First-principles data

ωB97M-V/SMD//B3LYP-D4 with no outer waters predicts that the [Zr(C₂O₄)(H₂O)₆]2+ cation in aqueous media (dodecahedral, singlet, ligand bound by 2 carboxyl O; ligand, in any protonation state: oxalate) has a smallest Zr–O_carboxyl WBI of 0.55, a WBI_max for Zr–O(carboxyl) of 0.59, a minimum Zr–water Wiberg bond order of 0.35 and a largest Zr–water Wiberg bond order of 0.42.